DFT results

When RhNbF8 (space group P21/c, No. 14) is calculated with r2SCAN+rVV10, the formation energy is -2.7 eV per atom.
We ran r2SCAN+U on AgTiO2 (space group P2/m, No. 10) and found that its density is 6.01 g/cm³, its energy above competing phases is 57 meV/atom and its states at Fermi level is 0.10 per eV per atom.
When the (0001) surface of Hg3AsSe4Br (space group P63mc) is calculated with r2SCAN+rVV10, the surface energy is 0.3 J/m².
When a (321)-oriented Co4ZnGa3 surface (space group Im-3m, No. 229) is calculated with r2SCAN, the surface energy is 1.9 J/m².